Computed values

Crystal  Space group  System  Method  Remark  ω_max(Γ) [cm-1]
TaW5CN5  P3m1  -  PET-OMAD-S (machine-learned potential)  without LO-TO splitting  735
Ca3In  Fm-3m, cubic  ε_biax = -0.75% in the (111) plane  GGA-PBEsol  without LO-TO splitting  189